Calculations on ScHf9N12 (space group C2/m) with DFT-r2SCAN yield a shear modulus of 161 GPa and a Young's modulus of 391 GPa.